We ran DFT-r2SCAN on the monoclinic Ca2Fe2Ge2C(100) surface (#12) (Ca-terminated, with C beneath and, on the other side, Ge-terminated, with Fe beneath) and found that its average surface energy of the two slab faces is 1.48 J/m2 and its average of the principal surface stresses (mean of both faces, tension positive) is 0.6 N/m.

When the MnAlCrO4 spinel(001) surface (#74) (terminated by a half layer of Mn, with 2 O and 2 Cr beneath and, on the other side, terminated by a half layer of Mn, with 2 O and 2 Al beneath) is calculated with r²SCAN+U, the average surface energy of the two slab faces is 1.50 J/m2, the occupied surface-state energy referenced to the valence band top is 0.88 eV, the energy of the lowest unoccupied surface state below the CBM is 0.70 eV and the average of the principal surface stresses (mean of both faces, tension positive) is 0.6 N/m.

We ran DFT-r2SCAN on the triclinic ordered Ge0.3125Si0.6875(010) surface (#1) (Ge-terminated, with Ge, Si and Si beneath and, on the other side, Si-terminated, with Ge, Si, Si and Ge beneath) and found that its average surface energy of the two slab faces is 1.52 J/m2 and its average of the principal surface stresses (mean of both faces, tension positive) is 1.6 N/m.

When the (001) surface of Hf3ZrGa2 (Fmm2) (ending in 2 Hf over Hf and, on the other side, ending in Zr over 2 Ga) is calculated with DFT-r2SCAN, the average surface energy of the two slab faces is 2.16 J/m2 and the average of the principal surface stresses (mean of both faces, tension positive) is 1.5 N/m.

We ran r²SCAN+rVV10 on the rhombohedral ordered SnTe0.5Se0.5(01-15) surface (#160) (Se-terminated, with Sn beneath and, on the other side, SnTe-terminated, with Sn beneath) and found that its average surface energy of the two slab faces is 0.33 J/m2 and its average of the principal surface stresses (mean of both faces, tension positive) is 0.4 N/m.

When the trigonal MnCo3Al2(10-11) surface (#164) (terminated by a half layer of Co, with 3 Al beneath and, on the other side, terminated by a half layer of Co, with Mn2Al beneath) is calculated with DFT-r2SCAN, the average surface energy of the two slab faces is 2.68 J/m2 and the average of the principal surface stresses (mean of both faces, tension positive) is 1.0 N/m.

When the rhombohedral Pt3Se4(0001) surface (#166) (Se-terminated, with Pt beneath) is calculated with r²SCAN+rVV10, the average surface energy of the two slab faces is 0.30 J/m2, the energy per unit area to cleave the crystal is 37.8 meV/Å^2 and the average of the principal surface stresses (mean of both faces, tension positive) is 0.4 N/m.

We ran DFT-r2SCAN on the rhombohedral Ti5C4N(10-11) surface (#166) (terminated by a half layer of Ti, with N beneath and, on the other side, terminated by a half layer of Ti, with C, Ti, C, Ti, C, Ti and C beneath) and found that its average surface energy of the two slab faces is 3.76 J/m2 and its average of the principal surface stresses (mean of both faces, tension positive) is -0.6 N/m.

When the (001) surface of SbAs3Te6 (P21/m) (ending in Te over As and, on the other side, ending in Te over Te and As) is calculated with r²SCAN+rVV10, the average surface energy of the two slab faces is 0.21 J/m2 and the average of the principal surface stresses (mean of both faces, tension positive) is 0.2 N/m.

We ran DFT-r2SCAN on the tetragonal BaPdSi3(001) surface (#107) (terminated by a half layer of Ba, with Si beneath and, on the other side, terminated by a half layer of Ba, with Pd beneath) and found that its average surface energy of the two slab faces is 0.92 J/m2 and its average of the principal surface stresses (mean of both faces, tension positive) is 0.5 N/m.

We ran DFT-r2SCAN on the hexagonal Zr3Al3C5(10-11) surface (#194) (Zr-terminated, with Zr and C beneath and, on the other side, Zr-terminated, with C beneath) and found that its average surface energy of the two slab faces is 3.19 J/m2 and its average of the principal surface stresses (mean of both faces, tension positive) is -1.4 N/m.

We ran DFT-r2SCAN on the hexagonal Ni3Cu(10-10) surface (#187) (terminated by 2 Ni, with NiCu beneath and, on the other side, NiCu-terminated, with 2 Ni beneath) and found that its average surface energy of the two slab faces is 2.07 J/m2 and its average of the principal surface stresses (mean of both faces, tension positive) is 1.5 N/m.